Simulation summary

Task: estimate the DFT-PBE result for orthorhombic TaNbMn4 (Amm2, #38).
Answer: magnetic moment 0.0 μB/atom